First-principles data

HSE06-D3(BJ)//r2SCAN+rVV10 run on Si(111), with one F on each top Si atom, etch step (*Si)2SiF2 + Br(g) → (*Si)SiBrF2 + *Si• (Br• breaking the Si-Si back bond; once the site has reacted with 1 F2), 1.15 nm² cell (remark: not checked against measurements; an adsorbed atom starts beneath the surface; without the halogen atom's spin-orbit coupling) finished: binding energy of the reactant on the surface before reaction (negative if bound) = -0.13 eV